crystal  space group  theory  result
trigonal BiRb₃Sb₂O₆  P-3m1, trigonal  r2SCAN  avg. Bader vol. (Rb) 25.5 Å^3; avg. Bader vol. (Bi) 17.3 Å^3; avg. Bader vol. (Sb) 27.8 Å^3; avg. Bader vol. (O) 16.8 Å^3
Sc5AsTe5  C2/m  r2SCAN+rVV10  avg. Bader vol. (Sc) 11.9 Å^3; avg. Bader vol. (As) 32.5 Å^3; avg. Bader vol. (Te) 38.9 Å^3
tetragonal In₈RhCe₂  P4/mmm, tetragonal  r2SCAN  avg. Bader vol. (Ce) 22.4 Å^3; avg. Bader vol. (Rh) 21.8 Å^3; avg. Bader vol. (In) 25.4 Å^3
BaNiIrSi2  I-4m2  r2SCAN  avg. Bader vol. (Ba) 26.1 Å^3; avg. Bader vol. (Ni) 14.0 Å^3; avg. Bader vol. (Ir) 25.3 Å^3; avg. Bader vol. (Si) 17.7 Å^3
hexagonal InPd₆Sb₂  P-62m, hexagonal  r2SCAN  avg. Bader vol. (Pd) 17.3 Å^3; avg. Bader vol. (In) 15.2 Å^3; avg. Bader vol. (Sb) 17.9 Å^3
tetragonal SnAg₃Pd₄  I4/mmm, tetragonal  r2SCAN  avg. Bader vol. (Pd) 16.8 Å^3; avg. Bader vol. (Ag) 15.9 Å^3; avg. Bader vol. (Sn) 16.1 Å^3
Hf3Ni3As4  I-43d  r2SCAN  avg. Bader vol. (Hf) 13.4 Å^3; avg. Bader vol. (Ni) 12.9 Å^3; avg. Bader vol. (As) 19.8 Å^3
tetragonal Al₃GaZn₄Sr₂  P-4m2, tetragonal  r2SCAN  avg. Bader vol. (Sr) 19.1 Å^3; avg. Bader vol. (Zn) 23.3 Å^3; avg. Bader vol. (Ga) 22.0 Å^3; avg. Bader vol. (Al) 17.4 Å^3
Sc2CrSbO8  Cmmm  r2SCAN+U  avg. Bader vol. (Sc) 8.2 Å^3; avg. Bader vol. (Cr) 6.6 Å^3; avg. Bader vol. (Sb) 9.2 Å^3; avg. Bader vol. (O) 12.8 Å^3
monoclinic In₂S₃  P2₁/m, monoclinic  r2SCAN  avg. Bader vol. (In) 17.5 Å^3; avg. Bader vol. (S) 30.7 Å^3
orthorhombic RhHfP  Pnma, orthorhombic  r2SCAN  avg. Bader vol. (Hf) 12.6 Å^3; avg. Bader vol. (Rh) 16.2 Å^3; avg. Bader vol. (P) 16.0 Å^3
orthorhombic WNb₃Se₂S₆  Imm2, orthorhombic  r2SCAN+rVV10  avg. Bader vol. (Nb) 12.8 Å^3; avg. Bader vol. (W) 13.7 Å^3; avg. Bader vol. (Se) 24.9 Å^3; avg. Bader vol. (S) 22.7 Å^3
Fe2NiP  I-4  r2SCAN  avg. Bader vol. (Fe) 10.3 Å^3; avg. Bader vol. (Ni) 10.7 Å^3; avg. Bader vol. (P) 13.3 Å^3
orthorhombic In₂Au₅Sr  Immm, orthorhombic  r2SCAN  avg. Bader vol. (Sr) 19.3 Å^3; avg. Bader vol. (Au) 24.5 Å^3; avg. Bader vol. (In) 19.8 Å^3
TiNbN2  P4/mmm  r2SCAN  avg. Bader vol. (Ti) 8.1 Å^3; avg. Bader vol. (Nb) 10.5 Å^3; avg. Bader vol. (N) 11.0 Å^3
orthorhombic Nb₂C  Pnnm, orthorhombic  r2SCAN  avg. Bader vol. (Nb) 15.2 Å^3; avg. Bader vol. (C) 11.6 Å^3